{"compound": "F-terminated amorphous HfO₂ (6.7 F nm⁻²)", "system": "reaction [C2H6N]* + MoO2Cl2 → Cl* + [C2H6N]MoO2Cl at a full inhibitor layer of (dimethylamino)trimethylsilane (bound by SiMe3(NMe2) + F* → C2H6N* + SiC3H9F; 2.5 per nm²), A = 1.19 nm², P = 10 Pa", "method": "transition-state theory on HSE06-D3(BJ)//r²SCAN+rVV10", "remark": "not checked against measurements; from a constrained structure, not a true saddle; one patch of a glass that a learned potential made; the slab has a lower form; with estimated vibrations", "Arrhenius activation energy of the reaction from the adsorbed state (400 °C) [eV]": 1.28, "log10 of the rate constant of the reaction from the adsorbed state in s⁻¹ (400 °C)": 3.7, "log10 of the reverse rate constant in s⁻¹ (400 °C)": 11.0, "log10 of the reaction probability per collision (400 °C)": -4.6}
{"compound": "GaN(0001), with OH on three in four of the top Ga atoms and H2O on the rest", "system": "bis(ethylcyclopentadienyl)ruthenium adsorbed, 1.05 nm² cell, gas at 10 Pa", "method": "transition-state theory on HSE06-D3(BJ)//r²SCAN+rVV10", "remark": "not checked against measurements; the polar slab has an unscreened field; the slab has a lower form", "log10 of the equilibrium fractional coverage by the intact molecule, ignoring reactions (250 °C)": -6.4}
{"compound": "a-SiO₂ (4.1 OH/nm²)", "system": "reaction O-[C3H9Si]* + Y(MeCp)3 → O-Y(MeCp)2* + [C3H9Si]MeCp (Y(MeCp)3 = tris(methylcyclopentadienyl)yttrium) at a full inhibitor layer of (dimethylamino)trimethylsilane (bound by SiMe3(NMe2) + H* → SiC3H9* + C2H7N; 2.8 per nm²), supercell area of 1.45 nm²", "method": "r²SCAN+rVV10", "remark": "not checked against measurements; one patch of a glass that a learned potential made; the slab has a lower form", "reaction energy (from the separated reactants to the separated products) [eV]": 0.83}
{"compound": "bare (100) face of TiN", "system": "reaction Y(MeCp)3 → C18H20Y* + H* (by C-H scission, on the surface's metal atoms; Y(MeCp)3 = tris(methylcyclopentadienyl)yttrium) at a full inhibitor layer of aniline (bound by aniline → C6H6N* + ½ H2; 4.5 per nm²), A = 1.78 nm², P = 10 Pa", "method": "transition-state theory on r²SCAN+rVV10", "remark": "not checked against measurements; a higher saddle may lie on the way; from a constrained structure, not a true saddle; with estimated vibrations", "Arrhenius activation energy of the reaction from the adsorbed state (250 °C) [eV]": 3.07, "log10 of the prefactor of the reaction from the adsorbed state in s⁻¹ (250 °C)": 13.3, "log10 of the rate constant of the reaction from the adsorbed state in s⁻¹ (250 °C)": -16.2, "log10 of the reaction probability per collision (250 °C)": -30.2}
{"compound": "amorphous Al₂O₃ at 7.2 OH·nm⁻² bearing the O-Co(CO)₂* species left when CoCp(CO)2 reacts with O-H* and gives off C5H6", "system": "reaction Co(CO)2* + H2 → CoH(CO)2* + H* (with that H on an atom that held the fragment), supercell area of 1.11 nm²", "method": "ωB97M-V//r²SCAN+rVV10", "remark": "not checked against measurements; one patch of a glass that a learned potential made; the slab has a lower form", "activation barrier (from the adsorbed state) [eV]": 0.91, "transition-state energy (relative to the separated reactants) [eV]": 0.80, "reaction energy (from the separated reactants to the adsorbed products) [eV]": 0.40}
{"compound": "clean Co(0001)", "system": "reaction Ru(chd)(CO)3 → C9H7O3Ru* + H* (by C-H scission; Ru(chd)(CO)3 = tricarbonyl(1,3-cyclohexadiene)ruthenium), supercell area of 0.84 nm²", "method": "RPBE//r²SCAN+rVV10", "remark": "r2SCAN+rVV10 missed its lab check on barriers; a higher saddle may lie on the way; a lower path may exist", "activation barrier (from the adsorbed state) [eV]": 0.77, "transition-state energy (relative to the separated reactants) [eV]": 0.79}
{"compound": "wurtzite CoO(0001) with 5.7 bridging OH per nm² (a model of cobalt's native oxide)", "system": "reaction O-H* + Hf(NMe2)4 → O-Hf(NMe2)3* + HNMe2 (Hf(NMe2)4 = tetrakis(dimethylamido)hafnium) at a full inhibitor layer of butylphosphonic acid (bound by BuPO3H2 → PC4H10O3* + H*; 2.8 per nm²), less one molecule per cell,, 1.40 nm² cell, gas at 10 Pa", "method": "transition-state theory on r²SCAN+rVV10", "remark": "not checked against measurements; a product has no bond to the surface, and might desorb; from a constrained structure, not a true saddle; the true top may be higher; with estimated vibrations", "log10 of the reverse rate constant in s⁻¹ (250 °C)": 4.1}
{"compound": "clean Cu(111)", "system": "H2O adsorbed on a full inhibitor layer of butyl(dimethylamino)dimethylsilane (bound by SiMe2(nBu)(NMe2) → SiC8H20N* + ½ H2; 1.3 per nm²), supercell area of 1.48 nm²", "method": "transition-state theory on rev-vdW-DF2//r²SCAN+rVV10", "remark": "r2SCAN+rVV10 missed its lab check on layers' densities and losses", "Arrhenius activation energy of molecular desorption (250 °C) [eV]": 0.27, "log10 of the rate constant of molecular desorption in s⁻¹ (150 °C)": 10.5, "log10 of the rate constant of molecular desorption in s⁻¹ (250 °C)": 11.1, "log10 of the rate constant of molecular desorption in s⁻¹ (350 °C)": 11.5, "log10 of the rate constant of molecular desorption in s⁻¹ (450 °C)": 11.8}
{"compound": "β-Si3N4(0001) with 6.0 Cl and 6.0 NH per nm²", "system": "tetrakis(dimethylamido)hafnium adsorbed, 1.50 nm² cell, gas at 10 Pa", "method": "transition-state theory on ωB97M-V//r²SCAN+rVV10", "remark": "not checked against measurements", "log10 of the equilibrium fractional coverage by the intact molecule, ignoring reactions (250 °C)": -9.4}
{"compound": "clean Pt(111)", "system": "(1,3-cyclohexadiene)(p-cymene)ruthenium adsorbed, supercell area of 1.07 nm²", "method": "transition-state theory on r²SCAN+rVV10", "remark": "crowded by its periodic images; its electronic state is in doubt; the adsorbed molecule has a nearly broken bond", "Arrhenius activation energy of molecular desorption (250 °C) [eV]": 3.49, "log10 of the prefactor of molecular desorption in s⁻¹ (250 °C)": 20.4, "log10 of the rate constant of molecular desorption in s⁻¹ (150 °C)": -21.2, "log10 of the rate constant of molecular desorption in s⁻¹ (250 °C)": -13.2, "log10 of the rate constant of molecular desorption in s⁻¹ (350 °C)": -7.9, "log10 of the rate constant of molecular desorption in s⁻¹ (450 °C)": -4.0}
{"compound": "H-passivated Si(110) with a single H bonded to every outermost Si atom", "system": "reaction Si3H8 → SiH2(SiH3)* + SiH3* (opening one of the surface's Si-Si bonds), supercell area of 1.25 nm²", "method": "r²SCAN+rVV10", "remark": "this method missed its lab check on barriers", "activation barrier (from the adsorbed state) [eV]": 3.03, "transition-state energy (relative to the separated reactants) [eV]": 2.70}
{"compound": "clean W(110)", "system": "reaction MoO2Cl2 → MoO2Cl2* (between the inhibitors) at a full inhibitor layer of butanethiol (bound by BuSH → C4H9S* + ½ H2; 6.1 per nm²), less one molecule per cell,, A = 1.48 nm², P = 10 Pa", "method": "transition-state theory on optB88-vdW//r²SCAN+rVV10", "remark": "not checked against measurements; from a constrained structure, not a true saddle; the adsorbed precursor is ionized, so this holds only at about one per cell; the inhibitors move aside, over an unknown barrier; the reference layer relaxed to a lower form; the top may be a constrained point on the way into the layer; with estimated vibrations", "log10 of the net rate per site in s⁻¹, ignoring competing reactions (250 °C)": 4.2, "log10 of the net rate per site in s⁻¹, ignoring competing reactions (400 °C)": 3.9, "log10 of the net rate per site in s⁻¹, ignoring competing reactions (550 °C)": 3.4}
{"compound": "clean Rh(111)", "system": "inhibitor layer of butanethiol (bound by BuSH → C4H9S* + ½ H2), supercell area of 0.99 nm²", "method": "optB88-vdW//r²SCAN+rVV10", "remark": "r2SCAN+rVV10 missed its lab check on layers' densities and losses; its electronic state is in doubt", "reaction energy per added molecule (from 0 to 1 per nm²) [eV]": -2.16}
{"compound": "bare cubic TaN(100), distorted", "system": "reaction HfCl4 → HfCl3* + Cl* at a full inhibitor layer of aniline (bound by aniline → C6H6N* + ½ H2; 3.9 per nm²), less one molecule per cell,, 1.54 nm² cell, gas at 10 Pa", "method": "transition-state theory on optB88-vdW//r²SCAN+rVV10", "remark": "not checked against measurements; its electronic state is in doubt; the ideal slab's distortion is peculiar to this cell; with estimated vibrations", "Arrhenius activation energy of the reaction from the adsorbed state (250 °C) [eV]": 0.88, "log10 of the rate constant of the reaction from the adsorbed state in s⁻¹ (250 °C)": 4.6, "log10 of the reverse rate constant in s⁻¹ (250 °C)": 4.7, "log10 of the forward rate per site in s⁻¹, ignoring the reverse reaction (250 °C)": 4.0}
{"compound": "model ruthenium native oxide, disordered RuO₂ on Ru(0001), OH density 3.8 per nm²", "system": "reaction HfCp2Cl2 → Hf(C5H5)Cl2* + C5H5* (with further changes of bonds; HfCp2Cl2 = dichlorobis(cyclopentadienyl)hafnium), A = 1.57 nm², P = 10 Pa", "method": "transition-state theory on rev-vdW-DF2//r²SCAN+rVV10", "remark": "this method missed its lab check on sticking probabilities; a lower path may exist; includes a rearrangement of the surface; its electronic state is in doubt; one patch of a glass that a learned potential made; other bonds change too; the product can fall back, so it assumes a further step that takes 1 s; with estimated vibrations", "log10 of the net rate per site in s⁻¹, ignoring competing reactions (150 °C)": 1.0, "log10 of the net rate per site in s⁻¹, ignoring competing reactions (250 °C)": -1.9, "log10 of the net rate per site in s⁻¹, ignoring competing reactions (350 °C)": -3.9, "log10 of the net rate per site in s⁻¹, ignoring competing reactions (450 °C)": -5.4}
{"compound": "clean Ir(111)", "system": "Mo(CO)6 adsorbed, supercell area of 1.02 nm²", "method": "r²SCAN+rVV10", "change in the cell's dipole moment on adsorption (positive if its positive end points outward) [e Å]": 0.20, "change in work function on adsorption [eV]": -0.36, "zero-point correction to the adsorption energy [eV]": 0.01}
{"compound": "bare Mo(110) vs. GaN(0001) with every outermost Ga atom capped, OH:H₂O = 3:1", "system": "initial uptake of MoO2Cl2 with no inhibitor, precursor partial pressure 10 Pa", "method": "transition-state theory on r²SCAN+rVV10 (no better than guessing on published processes)", "remark": "this method missed its lab check on sticking probabilities; first steps on ideal surfaces, not a film's selectivity; the limits are for a further step that takes 1 s or no time; the slab has a lower form; this approach missed its lab check on selectivity; uptake on GaN may be too low; uptake on Mo(110) may be too high", "lower limit of log10 of the uptake rate on Mo(110) over that on GaN (250 °C)": 0.2, "lower limit of log10 of the uptake rate on Mo(110) over that on GaN (400 °C)": 1.3, "lower limit of log10 of the uptake rate on Mo(110) over that on GaN (550 °C)": 2.3, "upper limit of log10 of the uptake rate on Mo(110) over that on GaN (250 °C)": 1.3, "upper limit of log10 of the uptake rate on Mo(110) over that on GaN (400 °C)": 2.5, "upper limit of log10 of the uptake rate on Mo(110) over that on GaN (550 °C)": 3.3}
{"compound": "H/Si₀.₅Ge₀.₅(100)-(2×1) (two H per dimer, one on each atom)", "system": "Si3H8 adsorbed, supercell area of 1.22 nm²", "method": "HSE06-D3(BJ)//r²SCAN+rVV10", "remark": "not checked against measurements; one random arrangement of the alloy", "molecular adsorption energy (negative if bound) [eV]": -0.69}
{"compound": "amorphous WO3 with 4.1 OH per nm² (a model of tungsten's native oxide), carrying the product of O-H* + MoCl5 → O-MoCl4* + HCl", "system": "H2 adsorbed, 1.46 nm² cell", "method": "r²SCAN+rVV10", "remark": "one patch of a glass that a learned potential made; the precursor's own reaction is doubtful", "change in the cell's dipole moment on adsorption (positive if its positive end points outward) [e Å]": 0.00, "zero-point correction to the adsorption energy [eV]": 0.02, "harmonic entropy of adsorption (250 °C, 1 bar) [J/(mol K)]": -45}
{"compound": "bare Mo(110)", "system": "reaction Ru(cymene)(chd) → C16H21Ru* + H* (by C-H scission; Ru(cymene)(chd) = (1,3-cyclohexadiene)(p-cymene)ruthenium), 1.12 nm² cell", "method": "optB88-vdW//r²SCAN+rVV10", "remark": "not checked against measurements", "reaction energy (from the separated reactants to the adsorbed products) [eV]": -3.19}
{"compound": "Ru(0001) surface covered by a quarter monolayer of oxygen on hcp sites in a (2×2) pattern", "system": "reaction Hf(NMe2)4 → Hf(NMe2)3* + NMe2* (Hf(NMe2)4 = tetrakis(dimethylamido)hafnium), A = 1.01 nm², P = 10 Pa", "method": "transition-state theory on optB88-vdW//r²SCAN+rVV10", "remark": "r2SCAN+rVV10 missed its lab check on sticking probabilities; an approximate top, which may be no true saddle; crowded by its periodic images; the saddle may be that of another motion", "log10 of the rate constant of the reaction from the adsorbed state in s⁻¹ (250 °C)": 11.0}
{"compound": "pristine Ge(100) with tilted dimers in a p(2×2) arrangement", "system": "reaction Si2H6 → SiH3* + SiH3*, supercell area of 1.28 nm²", "method": "HSE06-D3(BJ)//r²SCAN+rVV10", "remark": "r2SCAN+rVV10 missed its lab check on barriers; a higher saddle may lie on the way; a lower path may exist; an unconfirmed saddle", "activation barrier (from the adsorbed state) [eV]": 0.89, "transition-state energy (relative to the separated reactants) [eV]": 0.16}